A thin film exposing the (101) face of LaY$_{2}$Sc$_{2}$ (thickness ≈ 12 Å, indices referred to the ordered cell, Hf substituted for the outermost Sc) was studied in PBEsol, where its WF equals 3.1 eV.